Computed values

ordered Mn8Si0.5Ge0.5 (C2/m, monoclinic) | HSE06 hybrid DFT | density of states within about 0.4 eV of the Fermi level 0.582 states/eV per atom | energy of mixing from Mn8Si and Mn8Ge in the I4/mmm structure 2.110 meV/atom
CoFe5 (P-3m1, trigonal) | WC (remark: doubtful: the cells may be in different spin or electronic states, so their differences needn't come from the stated change) | density of states within about 0.4 eV of the Fermi level 1.418 states/eV per atom
Sn3Pt2 (P63/mmc, hexagonal), scandium replacing platinum (ScPt), with 25% scandium | HSE06 hybrid DFT | density of states within about 0.4 eV of the Fermi level 0.297 states/eV per atom
ScCu2O4 (C2/c), Mg substituting for Sc, 1 in 4 | r2SCAN meta-GGA (remark: doubtful: the cells may differ in a second way, such as a distortion that only some of them made, so their differences needn't come from the stated change) | density of states within about 0.4 eV of the Fermi level 0.244 states/eV per atom
GaY2Si2 (P4/mbm, tetragonal), neutral hydrogen in an interstitial position (H_{i}), 30-atom host supercell | DFT (PBEsol) | density of states within about 0.4 eV of the Fermi level 0.366 states/eV per atom
Zn2Ni6N (P4/mmm, tetragonal), indium replacing zinc (InZn), site fraction 1/8 | vdW-DF3-opt1 | density of states within about 0.4 eV of the Fermi level 0.749 states/eV per atom
ordered PtSe1.8Te0.2 (P1, triclinic), bismuth replacing platinum (BiPt) (site 5 of 5), site fraction 1/10 | DFT (PBEsol) | density of states within about 0.4 eV of the Fermi level 0.254 states/eV per atom
PtIr5Mo2 (Amm2, orthorhombic), neutral missing molybdenum atom (VMo) (site 1 of 2), 32-atom host supercell | DFT (PBEsol) | density of states within about 0.4 eV of the Fermi level 0.647 states/eV per atom
ordered TaPtSi0.75Ge0.25 (Pm, monoclinic) | DFT (PBEsol) | density of states within about 0.4 eV of the Fermi level 0.509 states/eV per atom | energy of mixing from TaPtSi and TaPtGe in the Pnma structure -3.289 meV/atom
A15 RhCr3, hafnium replacing rhodium (HfRh), with 25% hafnium | optB86b-vdW | density of states within about 0.4 eV of the Fermi level 1.247 states/eV per atom
PbPd2La2 (P4/mbm, tetragonal), gold replacing palladium (AuPd), site fraction 1/12 | AM05 | density of states within about 0.4 eV of the Fermi level 0.608 states/eV per atom
AuAg5In2 (Pbam) | DFT (PBEsol) | density of states within about 0.4 eV of the Fermi level 0.284 states/eV per atom
Ca3RhGa3Ge2 (P-62m), neutral Ge vacancy, 27-atom cell | DFT (PBEsol) | density of states within about 0.4 eV of the Fermi level 0.471 states/eV per atom
Ti2NbSi2C5 (P3m1, trigonal), neutral niobium self-interstitial (Nb_{i}), 30-atom host supercell | r2SCAN+SOC (remark: doubtful: the cells may differ in a second way, such as a distortion that only some of them made, so their differences needn't come from the stated change) | density of states within about 0.4 eV of the Fermi level 0.162 states/eV per atom
SnGe4Si9 (R3m, rhombohedral), neutral missing silicon atom (VSi) (site 5 of 9), 42-atom host supercell | GFN1-xTB (tight binding) | density of states within about 0.4 eV of the Fermi level 0.242 states/eV per atom
Hf3Ni4Ge2Si2 (C2/m), In substituting for Si, 1 in 6 | HISS | density of states within about 0.4 eV of the Fermi level 0.241 states/eV per atom
Al4PtNi (P4/mmm, tetragonal) | DFT-LDA | density of states within about 0.4 eV of the Fermi level 0.419 states/eV per atom
CaAuAl4Ge2 (R-3m), neutral Ge-on-Au antisite, 32-atom cell | r2SCAN+SOC | density of states within about 0.4 eV of the Fermi level 0.128 states/eV per atom
CuAu3Pd2 (C2/m, monoclinic), silver replacing palladium (AgPd) (site 1 of 3), site fraction 1/12 | DFT (PBEsol) | density of states within about 0.4 eV of the Fermi level 0.417 states/eV per atom
W2Al3Ge (Amm2) | TM | density of states within about 0.4 eV of the Fermi level 0.657 states/eV per atom
Sn2CuPd9 (P4/mmm, tetragonal) | HSE06 hybrid DFT | density of states within about 0.4 eV of the Fermi level 0.519 states/eV per atom
Sc3AsS2 (P-3m1, trigonal) | r2SCAN meta-GGA | density of states within about 0.4 eV of the Fermi level 0.435 states/eV per atom
Nb3Mo3AgAl (R3) | HSE06 hybrid DFT | density of states within about 0.4 eV of the Fermi level 0.784 states/eV per atom | shear modulus (Hill average) 74.50 GPa | Young's modulus (Hill average) 199.2 GPa | elastic constant C11 300.3 GPa | elastic constant C12 138.9 GPa | elastic constant C13 165.9 GPa
ordered Zr1.5Ti0.5CSn (P3m1, trigonal), neutral tin antisite on the titanium site (SnTi), 32-atom host supercell | optB88-vdW | density of states within about 0.4 eV of the Fermi level 0.434 states/eV per atom